{"compound": "Al4P3As", "space_group": "P-4m2", "system": "neutral vacant P site (site 2 of 2), biaxially strained by +1.5% in the (001) plane, cell of 32 atoms", "method": "DFT-PBEsol", "largest local magnetic moment (spin contribution) [μB]": 0.057}
{"compound": "OsFeNi2B4", "space_group": "Pm", "method": "PET-OMat-S (machine-learned potential)", "remark": "doubtful: the cell and its end members may not have kept one structure", "mixing enthalpy with respect to Pm OsFe3B4 and Pm OsNi3B4 [meV/atom]": 6.300}
{"compound": "Si2CGe", "space_group": "P3m1", "system": "(11-20) surface, 3.5 Å film", "method": "DFT-PBE", "remark": "doubtful: the gap is so narrow that the bands may be crossed or inverted", "calculated minimum direct band gap [eV]": 0.033}
{"compound": "germanium-I(111) surface", "system": "6.7 Å thick hydrogen-passivated film", "method": "DFT-PBE", "electron affinity χ [eV]": 4.08}
{"compound": "monoclinic scandia(100) surface", "system": "4.3 Å thick film", "method": "DFT-PBE", "remark": "doubtful: it includes the strain energy of another functional's geometry", "γ_surf [J m-2]": 1.22}
{"compound": "Zr4As5P3", "space_group": "Pm", "method": "DFT-PBEsol", "electronic density of states near the Fermi level (within about 0.4 eV) [states/eV per atom]": 0.185, "mixing enthalpy with respect to Pnma ZrAs2 and Pnma ZrP2 [meV/atom]": 12.29}
{"compound": "Ru5Rh2(100) surface", "space_group": "C2/m", "system": "4.4 Å thick film", "method": "DFT-PBEsol", "γ_surf [J m-2]": 3.03}
{"compound": "SrCaSbI(110) surface", "space_group": "P4/mmm", "system": "16.5 Å thick film", "method": "DFT-PBEsol", "γ_surf [J m-2]": 0.28}
{"compound": "dinickel silicide (Ni2Si)", "space_group": "Fm-3m", "system": "(110) facet, 16.9 Å thick film", "method": "DFT-r2SCAN", "calculated band-gap energy [eV]": 0.00, "experiment": "bulk Ni2Si (Pnma): band gap = 0 eV (metallic, no gap)"}
{"compound": "rutile germania(100) surface", "system": "6.6 Å thick film", "method": "HSE06@PBE", "electron affinity χ [eV]": 5.78}
{"compound": "YGaAl2N4", "space_group": "P3m1", "method": "HSEsol", "calculated maximum gap around the Fermi energy [eV]": 3.169, "calculated energy separation between the highest filled and lowest empty states [eV]": 3.169}
{"compound": "LiAg2(0001) surface", "space_group": "P-3m1", "system": "20.5 Å thick film", "method": "DFT-PBEsol", "electronic density of states near the Fermi level (within about 0.2 eV) [states/eV per atom]": 0.284}
{"compound": "CsY2CAs", "space_group": "P4mm", "system": "+1% biaxial strain in the (001) plane, indexed on the ordered cell", "method": "DFT-PBE", "lattice parameter a [angstrom]": 4.844, "lattice parameter c [angstrom]": 7.606}
{"compound": "Ti3AlN4", "space_group": "P3m1", "method": "DFT-r2SCAN", "electronic density of states near the Fermi level (within about 0.2 eV) [states/eV per atom]": 0.571}
{"compound": "wolframite-type magnesium tungsten oxide(010) surface", "system": "17.3 Å thick film", "method": "DFT-r2SCAN", "calculated minimum direct band gap [eV]": 3.936, "experiment": "bulk MgWO4 (wolframite, P2/c): band gap = 4.06 eV (direct, optical absorption)"}
{"compound": "ZnGaAl", "space_group": "R-3m", "method": "DFT-PBEsol", "average volume per atom [Å³ per atom]": 17.6}
{"compound": "RuNiAl2(110) surface", "space_group": "P4/mmm", "system": "12.6 Å thick film", "method": "LDA (VWN)", "remark": "doubtful: it includes the strain energy of another functional's geometry", "γ_surf [J m-2]": 2.32}
{"compound": "wolframite-type scandium tantalate(001) surface", "system": "10.2 Å thick film", "method": "MACE-MPA-0+D3(BJ) (machine-learned potential)", "γ_surf [J m-2]": 1.59}
{"compound": "Li3InGa", "space_group": "R3m", "method": "DFT-PBE", "lattice parameter a [angstrom]": 4.585, "lattice parameter c [angstrom]": 14.27, "D_calc [g cm⁻³]": 3.938, "average nearest-neighbour interatomic distance [angstrom]": 2.764, "minimum nearest-neighbour distance [angstrom]": 2.736}
{"compound": "indium(III) fluoride (InF3)", "space_group": "R-3c", "method": "PBE0@PBE", "calculated band-gap energy [eV]": 6.91, "experiment": "band gap = 8.2 eV"}
{"compound": "BaTe", "system": "(110) film, about 10 Å thick, with Pb for the outermost Ba", "method": "DFT-PBE", "calculated band-gap energy [eV]": 0.83}
{"compound": "MoReS2Te2", "space_group": "Imm2", "method": "DFT-r2SCAN", "remark": "doubtful: it includes the strain energy of another functional's geometry", "E_form [eV/atom]": -0.55}
{"compound": "ruthenium metal (Ru)", "space_group": "Fm-3m", "system": "neutral Ru self-interstitial, simulation box of 27 atoms", "method": "DFT-PBEsol", "electronic density of states near the Fermi level (within about 0.4 eV) [states/eV per atom]": 0.947}
{"compound": "TiGe2O6", "space_group": "C2/c", "method": "vdW-DF-C09", "E_form [eV/atom]": -2.15}
{"compound": "Ga3BAs4", "space_group": "P-43m", "method": "DFT-r2SCAN", "m_h* (harmonic average over directions) [m_e]": 0.172, "mixing enthalpy with respect to F-43m BAs and F-43m GaAs [meV/atom]": 119.4}
{"compound": "TaWTe4", "space_group": "P-6m2", "system": "Sb substituting for Te (next to 3 Ta), dopant: Sb, 25%", "method": "revPBE", "remark": "doubtful: the average over energy may be far from the value at the Fermi level itself, and can even change the other way", "electronic density of states near the Fermi level (within about 0.4 eV) [states/eV per atom]": 0.433}
{"compound": "Li2AgCd(110) surface", "space_group": "F-43m", "system": "9.1 Å thick film", "method": "DFT-PBE", "electronic density of states near the Fermi level (within about 0.2 eV) [states/eV per atom]": 0.521}
{"compound": "C2As2Te", "space_group": "P-3m1", "method": "DFT (LDA)", "electronic density of states near the Fermi level (within about 0.4 eV) [states/eV per atom]": 0.242}
{"compound": "MgZnHg2Te4", "space_group": "I-4", "method": "SevenNet-l3i5 (machine-learned potential)", "E_form [eV/atom]": -0.42}
{"compound": "SnAl2(0001) surface", "space_group": "P6222", "system": "13.0 Å thick film", "method": "r2SCAN+SOC", "calculated band-gap energy [eV]": 0.00}
{"compound": "alpha-titanium(0001) surface", "space_group": "P63/mmc", "system": "18.6 Å thick film", "method": "RPBE", "remark": "doubtful: it includes the strain energy of another functional's geometry", "γ_surf [J m-2]": 1.87, "experiment": "Ti (P63/mmc): mean surface energy = 1.7 J/m²"}
{"compound": "InGa2Al2Sb5(11-20) surface", "space_group": "R3m", "system": "4.4 Å thick film", "method": "DFT-r2SCAN", "γ_surf [J m-2]": 0.45}